Calculated properties

Within HSE06 hybrid DFT, a Br_O center (site 1 of 4) in VTaO5 (space group Pnma) (1 of 20 replaced) (remark: doubtful: it includes the strain energy of another functional's geometry) is found to have a substitution energy of 3.0 eV. Within HSE06 hybrid DFT, Sc substituting for Ca in orthorhombic CaTiO3 (space group Pnma) (1 in 8) is found to have a substitution energy of 0.1 eV. Within PET-OMat-S (machine-learned potential), a Zn_Pd center in PdTa3 (space group Pm-3n) (1 of 8 replaced) is found to have a substitution energy of 0.7 eV. Within HSE06 hybrid DFT, a Co_Rh center in Cu2Rh (space group P-3m1) (1 of 9 replaced) is found to have a substitution energy of -0.5 eV.